{"compound": "aqueous-phase scission of the silicon–germanium bond in Si(GeH3)2F-GeH3 (a molecular model for SiGe) by the HF2⁻ ion", "system": "associative pathway, 3 additional explicit waters, etchant concentration 1 mol/L", "method": "r2SCAN-D4/SMD//B3LYP-D4", "remark": "this method missed its lab check; the change with temperature is unreliable; rough, as its top isn't a saddle; ωB97M-V's barriers for Ge and SiGe are far above those from measured etch rates", "log10(k_Eyring/s⁻¹) per bond at 80 °C with 1 mol/L etchant": 2.0}
{"compound": "aqueous cleavage of the Si-H bond of Si(AsH2)(SiH3)(OH)-H (a cluster model of silicon with arsenic) by HF", "system": "associative pathway, 3 additional explicit waters, etchant concentration 1 mol/L", "method": "r2SCAN-D4/SMD//B3LYP-D4", "remark": "this method missed its lab check; the change with temperature is unreliable", "log10(k_Eyring/s⁻¹) per bond at 80 °C with 1 mol/L etchant": 3.6}